First-principles data

According to DFT-r2SCAN, Ta5Mn4Fe (space group P4/mmm) has a polycrystalline shear wave velocity of 2.897 km/s and a Debye temperature (elastic) of 398.1 K.
At the PET-MAD-S 1.6 (machine-learned potential) level, orthorhombic Sn$_2$CdPbSe$_4$ (space group Imma) shows a polycrystalline shear wave velocity of 1.887 km/s and a Debye temperature (elastic) of 209.6 K.
According to DFT-PBEsol, monoclinic HgZn$_2$S$_2$Te (space group Cm) has a polycrystalline shear wave velocity of 1.996 km/s and a Debye temperature (elastic) of 231.5 K.
At the DFT-HSE06 level, Sn3GeO8 (space group C222) shows a polycrystalline shear wave velocity of 3.253 km/s and a Debye temperature (elastic) of 466.1 K.
According to DFT-PBEsol, monoclinic Zn$_2$HgMgS$_3$Se (space group Cm) has a polycrystalline shear wave velocity of 2.103 km/s and a Debye temperature (elastic) of 250.1 K.
At the MACE-MPA-0 (machine-learned potential) level, tetragonal VCu$_3$Se$_2$Te$_2$ (space group I$\bar{4}$m2) shows a polycrystalline shear wave velocity of 1.871 km/s and a Debye temperature (elastic) of 212.3 K.
When NbO2 (tetragonal, I41/a) is measured, the transverse speed of sound is 4.041 km/s (296 K, Hill average from single-crystal constants, ultrasonic pulse) and the Debye temperature is 594.8 K (296 K, from elastic constants, Hill average of measured single-crystal constants). According to DFT-HSE06, tetragonal NbO$_2$ (space group I4$_1$/amd) has a polycrystalline shear wave velocity of 4.290 km/s and a Debye temperature (elastic) of 628.0 K.
According to PET-OMat-S (machine-learned potential), orthorhombic Pd$_6$FeMg (space group Cmmm) has a polycrystalline shear wave velocity of 2.241 km/s and a Debye temperature (elastic) of 302.7 K.
According to DFT-r2SCAN, tetragonal PtMn$_3$N (space group P$\bar{4}$m2) has a polycrystalline shear wave velocity of 2.816 km/s and a Debye temperature (elastic) of 401.7 K.
According to SevenNet-0 (machine-learned potential), orthorhombic Cu$_2$BeGeS$_4$ (space group Aem2) has a polycrystalline shear wave velocity of 2.664 km/s and a Debye temperature (elastic) of 341.9 K.
At the PET-OMat-S+D3(BJ) (machine-learned potential) level, triclinic Mg$_2$SiGeP$_2$As$_2$ (space group P1) (P1 order with 58% unlike pairs) shows a polycrystalline shear wave velocity of 2.841 km/s and a Debye temperature (elastic) of 335.9 K.
According to DFT-PBEsol, PuFe3B2 (space group P6/mmm) (remark: doubtful) has a polycrystalline shear wave velocity of 3.311 km/s and a Debye temperature (elastic) of 501.6 K.
At the DFT-PBEsol level, InAlPAs (space group P3m1) shows a polycrystalline shear wave velocity of 2.831 km/s and a Debye temperature (elastic) of 325.4 K.
According to DFT-HSE06, monoclinic ZrHfMg$_2$N$_4$ (space group P2/m) has a polycrystalline shear wave velocity of 4.491 km/s and a Debye temperature (elastic) of 659.1 K.
At the MACE-MPA-0 (machine-learned potential) level, monoclinic MnRuLaSi$_2$ (space group C2) shows a polycrystalline shear wave velocity of 2.929 km/s and a Debye temperature (elastic) of 371.6 K.
At the DFT-PBEsol level, monoclinic Sb$_2$SSe$_2$ (space group Cc) shows a polycrystalline shear wave velocity of 1.393 km/s and a Debye temperature (elastic) of 149.6 K.
At the SevenNet-0 (machine-learned potential) level, orthorhombic RuCoCaGe$_2$ (space group F222) (F222 order) shows a polycrystalline shear wave velocity of 2.172 km/s and a Debye temperature (elastic) of 279.5 K.
At the DFT-HSE06 level, tetragonal Al$_4$NiCoIr$_2$ (space group P4mm) shows a polycrystalline shear wave velocity of 3.600 km/s and a Debye temperature (elastic) of 510.4 K.
According to PET-MAD-S 1.6 (machine-learned potential), orthorhombic SnAu$_2$SrBa (space group Imm2) (Imm2 order with 47% unlike pairs) has a polycrystalline shear wave velocity of 1.448 km/s and a Debye temperature (elastic) of 157.6 K.
According to DFT-PBEsol, tetragonal PtCoLaSi$_2$ (space group P4/nmm) (on the lattice of LaIrPtSi2) has a polycrystalline shear wave velocity of 2.559 km/s and a Debye temperature (elastic) of 327.6 K.
According to DFT-r2SCAN, In2GaAl2As5 (space group I-4m2) has a polycrystalline shear wave velocity of 2.797 km/s and a Debye temperature (elastic) of 316.8 K.
According to DFT-r2SCAN, tetragonal ZnNi$_9$Sb$_2$ (space group P4/mmm) has a polycrystalline shear wave velocity of 2.982 km/s and a Debye temperature (elastic) of 432.8 K.
At the DFT-r2SCAN level, Mg5SSe4 (space group Immm) shows a polycrystalline shear wave velocity of 3.519 km/s and a Debye temperature (elastic) of 428.1 K.
At the DFT-PBEsol level, monoclinic Al$_2$Mg$_3$P$_4$ (space group C2/c) shows a polycrystalline shear wave velocity of 3.539 km/s and a Debye temperature (elastic) of 436.2 K.